DFT results

diffusion of the interstitial O along the (114)[1-10] symmetric tilt grain boundary in C11b MoSi2 was studied in r2SCAN (remark: not checked against measurements), where its migration energy barrier in the [1$\bar{1}$0] direction equals 1.69 eV, its migration energy barrier in the [22$\bar{1}$] direction equals 2.07 eV, its lowest-direction migration energy relative to bulk equals 0.83 eV and its migration barrier in the easiest direction minus the bulk's, plus the segregation energy equals -1.94 eV. The (N$_\text{O}$–C$_\text{O}$) defect complex in polar orthorhombic hafnium oxide (Pca2$_1$, #29) (charge 0, spin 1/2, on the O site with 4 Hf at a mean 2.18 Å and the O site with 4 Hf at a mean 2.18 Å, about C1 symmetry, nucleus: C with 1 N at 1.45 Å and 4 Hf at 2.18 to 2.57 Å, part of the defect and with the most spin) was studied in DD-PBE0 on HSE06 geometries (remark: the electron may be partly the host's own), where its ¹³C Fermi contact term a equals 41.1 MHz, its axial component b of the carbon-13 hyperfine tensor (A∥ = a + 2b) equals 51.0 MHz and its Voronoi spin population of the atom equals 0.542 electrons. Within LAK on r²SCAN geometries, a Zn atom (bonded to 4 O; 3.55 Å from the defect) at an O vacancy with one H 4.1 Å away (charge -1; as H on metal; the missing O was bonded to 2 Ga and 1 Zn; the metals nearest to the vacant site are In at 2.0 Å, In at 2.1 Å, In at 2.4 Å, Ga at 2.8 Å and Ga at 3.5 Å) in InGaZnO$_4$ (amorphous) (remark: such values missed their lab check; a learned potential made the glass; it may ionize in a larger cell; metals trap two of the electrons, and in HSE06 such forms are almost never as stable as charge +1) is found to have a ⁶⁷Zn quadrupolar coupling constant C_Q of 25.2 MHz. tetragonal (P4mm) BaTiO$_3$(001) sandwiched between short-circuited Pt(001) electrodes (film of 17 cation planes ending in BaO, fcc Pt taking the film's in-plane lattice, abrupt single-domain model, one complete Sr layer replacing the outermost cations at the top interface, top interface at the head of P, planes counted from the tail-end interface) was studied in r²SCAN+rVV10 (remark: not checked against measurements), where its average atoms-in-molecules (AIM) charge per cation in cation layer 7 equals 1.56 e, its average atoms-in-molecules (AIM) charge per cation in cation layer 8 equals 2.29 e, its average atoms-in-molecules (AIM) charge per cation in cation layer 9 equals 1.56 e, its average atoms-in-molecules (AIM) charge per cation in cation layer 10 equals 2.29 e, its average atoms-in-molecules (AIM) charge per cation in cation layer 11 equals 1.56 e and its average atoms-in-molecules (AIM) charge per cation in cation layer 12 equals 2.29 e. Within DD-PBE0 on HSE06 geometries, a carbon vacancy defect complexed with a vanadium dopant on a silicon site in 4H-silicon carbide (4H polytype, charge 0, spin 1/2, on the hexagonal site of C and the hexagonal site of Si, about Cs symmetry, nucleus: Si with 4 C at 1.87 to 1.90 Å, 3.13 Å from the atom with the most spin, mean of 4 alike) is found to have a Voronoi spin population of the atom of 0.006 electrons. Within r2SCAN, a Ga atom (bonded to 4 O; to 5 O without the defect; 2.13 Å from the defect) at an O vacancy (charge +2; the missing O was bonded to 3 Ga; nearest metals Ga at 2.1 Å, Ga at 2.3 Å, Ga at 2.7 Å, Ga at 2.7 Å and Ga at 3.8 Å) in amorphous oxide of In and Ga in the atomic ratio 1:5 (remark: such values missed their lab check; a learned potential made the glass) is found to have a nuclear quadrupole coupling constant C_Q of ⁷¹Ga of -19.3 MHz and an EFG asymmetry parameter η of 0.68. The band of the bend of CH bonded to two C and Ir (the 6th highest in wavenumber of 8 such; one mode per cell) at the reacting site after the step O-H* + Ir(EtCp)(cod) → O-Ir(cod)* + EtCpH (cod = 1,5-cyclooctadiene) on α-cristobalite SiO2(101) with 4.9 single silanols per nm² (1.6 nm² cell) was studied in r²SCAN+rVV10 (remark: the product may have lower forms), where its band composition (share of the assigned motion) equals 59 %. An N atom (bonded to 1 H at 1.02 Å and 5 Ti at 2.13 to 2.29 Å; bonded to the added H; in the electrode's outer plane against the amorphous HfO2) at interstitial H (1.0 Å outside the electrode's outer plane against the amorphous HfO2) in a stack of MIM capacitor with TiN(001) electrodes, amorphous HfO$_2$ and amorphous SiO$_2$ dielectrics and 1.7 added O per nm² was studied in PBEsol ΔSCF on r²SCAN geometries (remark: atoms' shifts narrowly missed their lab check; one small model of the interface; the stack has a lower, rebuilt form), where its E$_B$(N 1s, with defect) − E$_B$(N 1s, same atom without defect) equals 0.68 eV, its initial-state contribution to the N 1s core-level shift relative to the same atom without the defect equals 0.16 eV and its final-state component of the N 1s CLS vs. the same atom in the defect-free cell equals 0.52 eV. Within TASK, Ga_Hf near the a-HfO$_2$/a-InGa$_3$Zn$_2$O$_8$ interface (1.5 Å from interface 2 in a-HfO$_2$, coordinated by 6 O) (remark: one site in one model; involves a charge at which the stack's own anions bond to each other; the same calculation in HSE06 missed its lab check) is found to have a (+1/-1) charge transition level above the a-InGa$_3$Zn$_2$O$_8$ VBM of 0.27 eV. An added C atom (bonded to 2 Al at 2.04 to 2.05 Å, 3 Ti at 2.16 to 2.33 Å and 1 Hf at 2.60 Å; 0.5 Å outside the electrode's outer plane) at interstitial C (0.5 Å outside the electrode's outer plane) in a stack of monoclinic HfO2(001) between Ti3AlC(001) electrodes was studied in r2SCAN (remark: one small model of the interface; the stack's own moments are left out), where its ground-state net Bader charge on the carbon atom equals -2.57 e. Within r²SCAN on HSE06 geometries, Co$_\text{Hf}$ in hafnon (hafnium silicate) (charge +1, spin 3, about C1 symmetry, nucleus: O with 1 Si at 1.63 Å, 1 Co at 1.97 Å and 1 Hf at 2.25 Å, 1.97 Å from the atom with the most spin) (remark: a lower, rearranged state exists; the ground state is unsure; the sign means little, as η is near 1) is found to have a C$_Q$(¹⁷O) of -2.72 MHz. SiH$_2$Cl$_2$ adsorbate on non-crystalline Ta$_2$O$_5$ with an areal density of 4.7 OH groups per nm² (coverage 0.79 per nm², reacted: split into SiH2Cl (on O) and Cl (on Ta), 1 Si-Cl bond opened) was studied in RPBE-D3//r²SCAN+rVV10 (remark: not checked against measurements; one small patch, and a learned potential made the glass; the surface is metastable, as it has a lower form; other products may be lower), where its reactive adsorption energy from the gas (negative if exothermic) equals -1.65 eV. Within LAK on r²SCAN geometries, an O atom (bonded to 1 In, 1 Ga and 1 Zn at 1.81 to 2.48 Å) in amorphous oxide with a metal composition of In:Ga:Zn = 1:2:1 (pristine, quenched model 6) (remark: such values missed their lab check; a learned potential made the glass) is found to have a ¹⁷O quadrupolar coupling constant C_Q of -4.15 MHz. SiCl$_2$OCH$_3$* → SiClOCH$_3$* + Cl* on Si-terminated HfSi(210) (b < c < a) was studied in harmonic transition-state theory on r²SCAN+rVV10//rev-vdW-DF2 (remark: the same calculation in rev-vdW-DF2 missed its lab check on barriers), where its 200 °C forward rate constant, log10(k/s⁻¹) equals 12.0, its 300 °C forward rate constant, log10(k/s⁻¹) equals 12.1, its 400 °C forward rate constant, log10(k/s⁻¹) equals 12.2 and its log10 of the reverse rate coefficient in s⁻¹ per surface site at 300 °C, for unit coverages of the reacting species equals 10.6. an unsupported 4-cation-layer slab model of the rutile (P42/mnm) GeO$_2$ (110) surface ((2×1) surface cell, 1 extra O in peroxide form per face per 36 Å²) was studied in r²SCAN+rVV10 (remark: the same calculation in HSE06 missed its lab check; the k-mesh can miss a band edge), where its depth of the bulk valence band maximum below the average of the two surface vacuum levels equals 8.67 eV. The (Si$_\text{B}$–Si$_\text{B}$) defect complex in zinc-blende boron arsenide (charge 0, atom: As with 2 B at 1.99 Å and 2 Si at 2.27 to 2.28 Å, 2.3 Å from the defect) was studied in HSE06 ΔSCF on r²SCAN geometries (remark: such values missed their lab check; one k-point can split like atoms by about 0.3 eV), where its E$_B$(As 3d) − E$_B$(As 3d, perfect crystal) equals -0.61 eV. Within ωB97M-V//ωB97X-D3(BJ), the gas-phase dissociation ZrCl4(NCMe)⁻ (rearranged) → ZrCl4⁻ + MeCN (NCMe: acetonitrile) (remark: not checked against measurements; the ion may have a lower form) is found to have an E$_{diss}$ at 0 K of 0.45 eV. Within r2SCAN, a Ga atom (bonded to 4 O; 3.17 Å from the defect) at an O vacancy (charge +2; the missing O was bonded to 1 In and 2 Ga; nearest metals Ga at 2.3 Å, Ga at 2.4 Å, In at 2.6 Å, Zn at 2.8 Å and Ga at 3.1 Å) in amorphous oxide with a metal composition of In:Ga:Zn = 2:3:1 (remark: not checked against measurements; a learned potential made the glass; includes a lasting rearrangement of the glass; without the cell's charged background, about 0.2 eV higher per unit of positive charge; with the core hole its sign may differ) is found to have an initial-state chemical shift of the Ga 1s binding energy from its mean in the defect-free film of 0.30 eV and a defect-induced initial-state shift in the Ga 1s binding energy of the same atom of 0.27 eV. Within RPBE//rev-vdW-DF2, BH$_2$OC(CH$_3$)(CHC(CH$_3$)(O))* → acac* + BH$_2$* on Ir(100) (acac: acetylacetonate) (remark: the barrier may be far too high, as the path may not begin at the reactant's lowest pose; a reactant or product has no intact minimum; further bonds break past the saddle) is found to have an apparent activation energy relative to the gas-phase reactant of 0.85 eV. Within r²SCAN molecular dynamics, one impact of a neutral 50 eV Ar atom on Si(100)-(2×1) surface with all dimers doubly occupied by Cl (one per dimer atom) (incident at 30° from the normal, on a line that passes 1.19 Å from Cl 1.9 Å above the top and 1.03 Å from Si 1.2 Å below the top, slab at 0 K, depths below the host's highest atom, negative above it) (remark: one trajectory, not a mean) is found to have a distance from the impinging particle to its closest neighbor after 0.8 fs of simulation time of 3.67 Å, a distance from the impinging particle to its closest neighbor after 5 fs of simulation time of 3.07 Å, a distance from the impinging particle to its closest neighbor after 9.2 fs of simulation time of 2.48 Å, a distance from the impinging particle to its closest neighbor after 13.5 fs of simulation time of 1.96 Å, a distance from the impinging particle to its closest neighbor after 18 fs of simulation time of 1.64 Å and a distance from the impinging particle to its closest neighbor after 19 fs of simulation time of 1.63 Å. An O atom (bonded to 2 In and 2 Ga; 3.51 Å from the defect) at an O vacancy (charge 0; the missing O was bonded to 4 In; nearest metals In at 1.8 Å, In at 1.9 Å, In at 2.4 Å, In at 2.5 Å and Ga at 3.5 Å) in amorphous oxide of In and Ga in the atomic ratio 2:1 was studied in HSE06 on r²SCAN geometries (remark: such values missed their lab check; a learned potential made the glass; the sign means little, as η is near 1), where its ¹⁷O quadrupolar coupling constant C_Q equals -2.97 MHz. Ar$_\text{i}$ migration in Ti$_5$Si$_3$ (pentatitanium trisilicide) (P6$_3$/mcm, #193) was studied in RPBE on rescaled r²SCAN geometries (remark: not checked against measurements), where its classical migration barrier in the [001] direction (no zero-point correction) equals 1.88 eV and its migration energy E$_m$ along [001] including r2SCAN ZPE equals 1.88 eV. an intermediate of the gas-phase ligand exchange TaCp(CO)4 + AlH3 → TaH(CO)4 + AlH2Cp (singlet, with both the old and the new bonds) was studied in ωB97X-D3(BJ), where its Ta-C internuclear distance for the bond broken in going from reactants to products equals 2.48 Å, its Mayer bond order of the Ta–C bond broken in the reaction equals 0.98, its Al-H internuclear distance for the bond broken in going from reactants to products equals 1.64 Å, its Mayer bond order of the Al–H bond broken in the reaction equals 0.50, its Ta-H internuclear distance for the bond formed in going from reactants to products equals 1.92 Å and its bond order (Mayer) of the Ta–H bond formed on going from reactants to products equals 0.41. An H atom (neighbours In at 2.07 Å (which has 5 O), In at 2.15 Å (5 O), In at 2.25 Å (4 O); nearest O at 2.60 and 2.69 Å) at an O vacancy with one H 2.5 Å away (charge 0; as H on metal; the missing O was bonded to 3 In and 1 Zn; the metals nearest to the vacant site are In at 2.0 Å, In at 2.4 Å, In at 2.5 Å, In at 2.5 Å and Zn at 3.7 Å) in amorphous oxide of In and Zn in the atomic ratio 5:1 was studied in LAK on r²SCAN geometries (remark: not checked against measurements; a learned potential made the glass; it may ionize in a larger cell; this form is never the stable one in HSE06), where its Fermi contact term of the ¹H hyperfine interaction equals 74.2 MHz, its smallest-magnitude principal value of the ¹H hyperfine tensor equals 71.8 MHz, its intermediate-magnitude principal value of the ¹H hyperfine tensor equals 72.9 MHz and its ¹H hyperfine coupling tensor principal component (largest in magnitude) equals 78.1 MHz.